DFT results

We ran DFT-LDA on InB4P4Sb (I-4) and found that its average volume per atom is 14.5 Å³ per atom.
When In3Al3Sb2As4 (P3m1) (-1% (11-20) biaxial strain) is calculated with DFT (PBEsol), the average volume per atom is 27.2 Å³ per atom.